Computed values

| Crystal | Case | Method | Remark | E_f(vacancy) (vs. N₂ at 0 K, uncorrected) [eV] |
|---|---|---|---|---|
| a shorted capacitor of wurtzite Al0.67Sc0.33N (0001) between Pt(111) electrodes | 8 cation planes thick, ordered alloy with zigzag chains of the rarer cation, fcc Pt strained to fit the film, abrupt single-domain model, polarized from bottom to top, with one N vacancy in the layer of cation plane 7 from the bottom, one per 55 Å², neutral cell | LDA on r2SCAN+rVV10 geometries | not checked against measurements | 3.80 |